First-principles data

When CoBO₃ [R-3c] is calculated with r2SCAN+U, the highest phonon frequency is 1359 cm-1, the highest longitudinal phonon frequency at gamma is 1359 cm-1, the mean phonon frequency is 605 cm-1, the Debye temperature of the mean phonon frequency is 1160 K, the widest phonon gap is 272 cm-1 and the zero point energy is 112.5 meV/atom.

We ran r2SCAN+U on Ca₂FeSbO₆ [P2₁/c] (calculated at 600 K) and found that its lattice thermal conductivity is 3.3 W/(m K), its isotopically pure lattice thermal conductivity is 3.3 W/(m K), its lattice thermal conductivity in 100 nm grains is 2.8 W/(m K), its lattice thermal diffusivity is 1.0 mm²/s, its isochoric heat capacity is 3.31 MJ/(m³ K) and its heat capacity weighted anharmonic linewidth percent of frequency is 4.7.

We ran r²SCAN on Ca₂AlGeP [P2₁/m] (calculated at 600 K) and found that its lattice thermal conductivity (a) is 0.84 W/(m K), its lattice thermal conductivity (b) is 1.4 W/(m K) and its lattice thermal conductivity (c) is 0.90 W/(m K).

We ran r²SCAN on Sr(OH)Cl (strontium hydroxychloride) [P6₃mc] and found that its refractive indices for light polarised (across c) is 1.630 and its refractive indices for light polarised (along c) is 1.611.

We ran PBEsol + spin-orbit coupling on BaNiSn3 [I4mm] and found that its superconducting temperature at other mu star (0.10) is 0.00 K and its superconducting temperature at other mu star (0.16) is 0.00 K.

We ran HSE06 on Mg₂MnIn₃S₈ (magnesium manganese indium sulfide) [C2/m] and found that its electronic permittivity is 6.53, its refractive index is 2.56, its birefringence is 0.178, its reflectance below the gap is 0.191 and its electronic polarisability is 47.2 Å³ per formula unit.

When BaLa₂Ta₂N₆ (barium lanthanum tantalum nitride) [I4/mmm] (calculated at 300 K) is calculated with r²SCAN, the lattice thermal conductivity within one 100 nm grain (a) is 5.5 W/(m K), the lattice thermal conductivity within one 100 nm grain (b) is 5.5 W/(m K) and the lattice thermal conductivity within one 100 nm grain (c) is 1.7 W/(m K).

When free holes in kotoite (magnesium orthoborate) is calculated with r2SCAN + spin-orbit coupling, the Seebeck coefficient at 900 K (doping 1e+18 per cm³) is 885 μV/K, the Seebeck coefficient at 900 K (doping 1e+19 per cm³) is 687 μV/K, the Seebeck coefficient at 900 K (doping 1e+20 per cm³) is 488 μV/K and the Seebeck coefficient at 900 K (doping 1e+21 per cm³) is 290 μV/K.